Calculations on barium zincate in P3_121, no. 152 with r2SCANh yield a calculated electronic band gap of 3.70 eV.
Calculations on Li7Co3O10 in C2/m, no. 12 with r2SCAN+U yield a calculated electronic band gap of 0.00 eV.